DFT results

crystal, space group, functional, result
Nb3O7F, "Cmm2, no. 35", HSE06, computed minimum direct band gap 4.31 eV
Ba2Ni2S, "P6_3/mmc, no. 194", r²SCAN, computed band-gap energy 0.0 eV
CaYbF4, P4/nmm, HSE06, computed band-gap energy 2.2 eV
CsGdS4, P4/nbm, r2SCAN+rVV10, net magnetization 0.0 Bohr magnetons per atom